Calculated properties

Within r2SCAN+D3(BJ), HfKCsF6 in P312 is found to have an average volume per atom of 22.5 Å³ per atom.
Within GGA-PBEsol, ordered Zn0.5Cd0.5O in P4/mmm (+1.2% uniaxial strain along [001]) is found to have an average volume per atom of 11.5 Å³ per atom.
Within PET-OMat-S (machine-learned potential), La2Cr2O3Te2 in I4/mmm (remark: not the ground state) is found to have an average volume per atom of 20.6 Å³ per atom.
Within HSE06 hybrid DFT, ordered In0.6Ga0.4P0.8As0.2 in Imm2 (-0.5% biaxial strain in the (001) plane) is found to have an average volume per atom of 23.9 Å³ per atom.